DFT results

| formula | symmetry | functional | result |
|---|---|---|---|
| BO6V3 | Pnma, No. 62 | r2SCAN+U | distance between the nearest boron and oxygen atoms 1.43 Å; distance between the nearest vanadium and oxygen atoms 1.87 Å |
| Ba2EuNpO6 | P-1, No. 2 | r2SCAN+U | distance between the nearest neptunium and oxygen atoms 2.07 Å; distance between the nearest europium and oxygen atoms 2.34 Å; distance between the nearest barium and oxygen atoms 2.65 Å |
| Br4CsCuK | P2_1/m, No. 11 | r2SCAN+rVV10 | distance between the nearest copper and bromine atoms 2.36 Å; distance between the nearest potassium and bromine atoms 3.25 Å; distance between the nearest cesium and bromine atoms 3.56 Å |
| OSc3Zr | P4/mmm, No. 123 | r²SCAN | distance between the nearest scandium and oxygen atoms 2.20 Å; distance between the nearest scandium and zirconium atoms 3.19 Å |
| GeLi2SrTe4 | I-42m, No. 121 | r2SCAN+rVV10 | distance between the nearest germanium and tellurium atoms 2.58 Å; distance between the nearest lithium and tellurium atoms 2.79 Å; distance between the nearest strontium and tellurium atoms 3.50 Å |
| Rb2CaCeS4 | P2/m | r2SCAN+rVV10 | distance between the nearest cerium and sulfur atoms 2.70 Å; distance between the nearest calcium and sulfur atoms 2.85 Å; distance between the nearest rubidium and sulfur atoms 3.26 Å |
| C8H8ClN3O5Ru | P-1, No. 2 | r2SCAN+rVV10 | distance between the nearest oxygen and hydrogen atoms 1.01 Å; distance between the nearest nitrogen and hydrogen atoms 1.02 Å; distance between the nearest carbon and hydrogen atoms 1.08 Å; distance between the nearest carbon and oxygen atoms 1.14 Å; distance between the nearest carbon and nitrogen atoms 1.29 Å; distance between the nearest ruthenium and carbon atoms 1.85 Å |
| Bi3SbSc4 | P2/c, No. 13 | r2SCAN+rVV10 | distance between the nearest scandium and antimony atoms 2.95 Å; distance between the nearest scandium and bismuth atoms 2.97 Å |
| Zn2FeTeO6 | P1 | r2SCAN+U | distance between the nearest tellurium and oxygen atoms 1.92 Å; distance between the nearest zinc and oxygen atoms 1.97 Å; distance between the nearest iron and oxygen atoms 2.02 Å |
| C19H18OS | P-1, No. 2 | r2SCAN+rVV10 | distance between the nearest carbon and hydrogen atoms 1.08 Å; distance between the nearest carbon and oxygen atoms 1.36 Å; C–C nearest-neighbor distance 1.37 Å; distance between the nearest carbon and sulfur atoms 1.74 Å |
| O5PoSrZn | C2/c, No. 15 | r²SCAN | distance between the nearest zinc and oxygen atoms 1.93 Å; distance between the nearest polonium and oxygen atoms 2.03 Å; distance between the nearest strontium and oxygen atoms 2.49 Å |
| HfIn | C2/m, No. 12 | r²SCAN | Hf–Hf nearest-neighbor distance 3.04 Å; distance between the nearest hafnium and indium atoms 3.07 Å |